Simulation summary

RbLuSn2O6 [Amm2], at 1.5 GPa by DFT-PBEsol => volume 13 Å³ per atom
WMoO6 [Amm2], +1% biaxial strain in the (001) plane by DFT (r2SCAN) => energy relative to the unstrained cell 2.493 meV/atom, mean in-plane stress, positive in tension 2.833 GPa
NbP [P6_3/mmc, no. 194] by DFT-PBE => density of states within about 0.2 eV of the Fermi level 0.666 states/eV per atom, mean Fermi velocity 3.539 10⁵ m/s
LaYO3 [P3m1, no. 156] by RPBE => volume 16 Å³ per atom